Calculated properties

With MACE-MPA-0 (machine-learned potential), we obtain for Al6CuCo3 (No. 156) an elastic constant C44 of 77.56 GPa, a Poisson's ratio (Hill average) of 0.255, a longitudinal speed of sound in a polycrystal of 7.056 km/s, a transverse speed of sound in a polycrystal of 4.049 km/s and an elastic Debye temperature of 556.7 K.

With PET-OMat-S (machine-learned potential), we obtain for FeAlO3 (No. 167) a lowest optical phonon at the zone centre (negative if imaginary) of -212.2 cm⁻¹.